First-principles data

hydroxylated m-HfO₂(1̄11) with terminal and bridging OH coverages of 2.3 and 2.3 nm⁻², Hf atom (in Br2HHfO; bonded to O and 2 Br, and to 3 O of the surface) of the adsorbed product of the step O-HfBr3* + H2O → O-HfBr2(OH)* + HBr (earlier: HfBr4 binds at O-H and loses Br as HBr), coverage 0.76 per nm² | PBEsol ΔSCF on r2SCAN+rVV10 geometries (remark: its lab check passed, but had no case like this; the product may have lower forms; less sure for a transition metal in a compound) | hafnium 4f7/2 core-electron binding energy shift (ΔCEBE) from the same level in the substrate 0.42 eV